Calculations on monoclinic AlPtW4Nb2 (Pm) with DFT-PBEsol yield a formation energy of -0.13 eV/atom.